Calculations on BeSiN2 in P41212 with a calculation of effective masses (r2SCAN on HSE06's structure, without spin-orbit coupling) yield a splitting between the top two valence bands at the VBM of 0.44 eV. Calculations on NaLi5MgTe4 in C2/c with DFT-r2SCAN yield a splitting between the top two valence bands at the VBM of 0.00 eV. Calculations on SnGeSiO6 in P4_2nm with a calculation of effective masses (r2SCAN on HSE06's structure, without spin-orbit coupling) yield a splitting between the top two valence bands at the VBM of 0.79 eV. With a calculation of effective masses (r2SCAN on HSE06's structure, without spin-orbit coupling), we obtain for MgBeSi2N4 in Pc a splitting between the top two valence bands at the VBM of 0.05 eV.